* Ti5C2N3 [C2/m, monoclinic]: DFT (PBE) energy of formation -1.42 eV per atom
* ZrSn2SeS5, atomically thin sheet: DFT (PBEsol) hole mass (harmonic mean over directions) 0.399 m_e, energy of mixing from ZrSn2S6 and ZrSn2Se6 as such sheets -5.501 meV/atom
* CuAl2(010) surface [Cmmm, orthorhombic], 17.4-Å-thick slab: PET-OMAD-S (machine-learned potential) surface energy 1.20 J/m²
* Pt3NiSi4(010) surface [P21/m, monoclinic], 8.8-Å-thick slab: r2SCAN+rVV10 (remark: doubtful: it includes the strain energy of another functional's geometry) surface energy 1.92 J/m²